HSE06 hybrid DFT gives a (100)-oriented AlGa₂In₂N₅ surface [C2] (11.1 Å film) an ionization potential of 4.61 eV.

SevenNet-l3i5 (machine-learned potential) gives Nb2CrMn3Ru6 [C2/m] a G_VRH of 59.45 GPa, a Young's modulus E in the Hill approximation of 161.9 GPa, a largest normal-mode wavenumber at the simulation cell's Brillouin-zone center of 233.1 cm^-1, a mixing energy relative to NbMnRu₂ and CrMnRu₂ in the P4/mmm structure of -2.167 meV atom⁻¹, a Hill-averaged Poisson ratio of 0.361 and a longitudinal sound speed in the polycrystalline material of 5.306 km/s.